Computed values

Compound, Space group, Case, Theory, Electron affinity [eV]
monoclinic scandium tantalate, P2/m, "isolated sheet, 2 layers thick", PBEsol, 4.59
Sc3InN4, I4/mmm, "(100) surface, 4.5 Å film", PBEsol, 2.60
RbAu2PSe4, I222, "(010) surface, 4.0 Å film", HSE06, 2.87
orthorhombic SrSnS2(1 0 0) surface, Pmn21, slab thickness = 8.3 Å, WC, 3.20